DFT results

- Pt2ZrSe4 (space group I41/a): r2SCAN+rVV10 incompressibility 111 GPa
- Cd₂AsBr (space group Pmc2₁, No. 26): r2SCAN+rVV10 heat of formation -0.5 eV atom⁻¹